With r²SCAN with semicore states, we obtain for an O atom (bonded to 1 In, 1 Ga and 1 Zn at 1.84 to 2.09 Å) in low-density a-InGaZnO4 (ρ = 5.53 g/cm³) (sample 7, generated by quenching, no defect introduced) (remark: such values missed their lab check; a learned potential made the glass) a nuclear quadrupole coupling constant C_Q of ¹⁷O of 3.88 MHz.